When SiO2 with the ATS framework at 290 K and 2 bar is calculated with PBE-D3(BJ), the E_rel (referenced to the quartz form) is 10.2 kJ/mol per T.
When trigonal ThCu2As2 (space group P-3m1, trigonal) is calculated with r²SCAN+rVV10, the computed bandgap is 0.2 eV.
When hexagonal MgCr2Te3 (space group P63/mmc, hexagonal) is calculated with r2SCAN, the computed bandgap is 0.0 eV.
When NaCl-type yttrium monosulfide(100) is calculated with PBE, the surface energy σ is 0.5 J/m2.